DFT results

| Crystal | Space group | Functional | Remark | Result | measured |
|---|---|---|---|---|---|
| Mn2HfTiO6 | R3 | HSE06 hybrid DFT | - | calculated least direct gap 3.67 eV; calculated band gap with spin-orbit coupling 3.57 eV | - |
| ZrTe2S6 | C2/m | HSE06 hybrid DFT | - | calculated least direct gap 1.53 eV; calculated band gap with spin-orbit coupling 1.36 eV; calculated least direct gap with spin-orbit coupling 1.39 eV | - |
| O3-nickel(IV) oxide | - | r²SCAN+U+rVV10 | - | calculated least direct gap 1.91 eV | - |
| BaSi2O2N2 | Pbcn | HSE06 hybrid DFT | - | calculated least direct gap 4.44 eV; calculated band gap with spin-orbit coupling 4.44 eV | BaSi2O2N2 (phase not stated): band gap 6.6 eV |
| KAlO2 | Fd-3m | HSE06 hybrid DFT | - | calculated least direct gap 4.56 eV; calculated band gap with spin-orbit coupling 4.56 eV | - |
| Cs3K3CoF8 | C2/m | HSE06 hybrid DFT | - | calculated least direct gap 3.94 eV | - |
| potassium hexafluoroplumbate(IV) | P-3m1 | HSE06 hybrid DFT | - | calculated least direct gap 5.55 eV; calculated band gap with spin-orbit coupling 5.53 eV; calculated least direct gap with spin-orbit coupling 5.55 eV | - |
| KMgIrH6 | P312 | HSE06 hybrid DFT | - | calculated least direct gap 4.68 eV; calculated band gap with spin-orbit coupling 4.25 eV; calculated least direct gap with spin-orbit coupling 4.25 eV | - |
| CsRbSbF5 | Cmcm | HSE06 hybrid DFT | - | calculated least direct gap 6.24 eV; calculated band gap with spin-orbit coupling 6.10 eV; calculated least direct gap with spin-orbit coupling 6.22 eV | - |
| RbAg2PSeS3 | Cm | HSE06 hybrid DFT | - | calculated least direct gap 2.66 eV; calculated band gap with spin-orbit coupling 2.04 eV | - |
| Pb2Mn3(HPO4)2(PO4)2 | P21/c | HSE06 hybrid DFT | - | calculated least direct gap 4.78 eV; calculated band gap with spin-orbit coupling 4.18 eV | - |
| PbScInCl6 | P312 | HSE06 hybrid DFT | - | calculated least direct gap 3.89 eV; calculated band gap with spin-orbit coupling 3.50 eV; calculated least direct gap with spin-orbit coupling 3.63 eV | - |
| Cs4ICl3 | Cmmm | HSE06 hybrid DFT | - | calculated least direct gap 5.26 eV; calculated band gap with spin-orbit coupling 5.01 eV; calculated least direct gap with spin-orbit coupling 5.01 eV | - |
| PrNpO4 | R-3m | HSE06 hybrid DFT | 4f levels left out | calculated least direct gap 2.48 eV | - |
| chalcopyrite ZnSnAs2 | I-42d | HSE06 hybrid DFT | - | calculated least direct gap 0.76 eV; calculated band gap with spin-orbit coupling 0.64 eV; calculated least direct gap with spin-orbit coupling 0.64 eV | band gap 0.7 eV |
| AgZnPdF6 | C2/c | HSE06 hybrid DFT | - | calculated least direct gap 1.81 eV | - |
| erbium stannate pyrochlore | - | HSE06 hybrid DFT | 4f levels left out | calculated least direct gap 4.52 eV; calculated band gap with spin-orbit coupling 4.50 eV; calculated least direct gap with spin-orbit coupling 4.50 eV | - |
| NiRuSbO6 | P-31c | HSE06 hybrid DFT | - | calculated least direct gap 2.22 eV | - |
| KMg(NH)(NH2) | Pnma | HSE06 hybrid DFT | - | calculated least direct gap 3.11 eV; calculated band gap with spin-orbit coupling 3.11 eV | - |
| C15H23AlSi | P-1 | r²SCAN+rVV10 | - | calculated least direct gap 2.69 eV | - |
| KLi2NpBr6 | R3 | HSE06 hybrid DFT | - | calculated least direct gap 3.84 eV | - |
| chromic anhydride | Amm2 | HSE06 hybrid DFT | - | calculated least direct gap 3.47 eV; calculated band gap with spin-orbit coupling 2.81 eV | CrO3 (Ama2): optical gap 2.0 eV (crystalline), band gap 2.0 eV |
| K2PbGeBr6 | R3 | r²SCAN+rVV10 | - | calculated least direct gap 2.03 eV; calculated band gap with spin-orbit coupling 1.33 eV | - |
| HgMnAl4Se8 | P-4 | r²SCAN+rVV10 | - | calculated least direct gap 2.10 eV; calculated band gap with spin-orbit coupling 2.00 eV | - |